Computed values

RPBE ΔSCF on r2SCAN+rVV10 geometries predicts that a surface W atom (bonded to H and 10 W, and to N of the adsorbate; 0.1 Å above the adsorbate-free surface's top heavy atom) beside the adsorbed product of the step aniline → NHPh* + H* (aniline dissociates at a bond to H) on bare W(110) surface (coverage = 0.88/nm2) (remark: its lab check passed, but had no case like this; the product may have lower forms) has a core-level W 4f7/2 binding energy (from the Fermi level, calibrated to one measured line) of 31.40 eV and a core-level W 4f7/2 binding-energy shift (relative to the substrate's own line) of 0.01 eV.